First-principles data

SrSeO3 (Pnma) | HSE06+D3 (remark: with a line 99% as strong at 849 cm⁻¹) | wavenumber of the strongest Raman band above 50 cm⁻¹ at the HSE06 level: 780 cm⁻¹
Zn4In2O7 (P6_3/mmc) | DFT-HSE06 (remark: with a line 73% as strong at 568 cm⁻¹) | wavenumber of the strongest Raman band above 50 cm⁻¹ at the HSE06 level: 523 cm⁻¹